Calculated properties

DFT (r2SCAN) predicts that ScNiAl4 intermetallic in #63 has a minimum nickel–aluminum bond distance d_min of 2.31 Å, a closest Al–Al contact distance of 2.60 Å and a minimum scandium–aluminum bond distance d_min of 2.89 Å.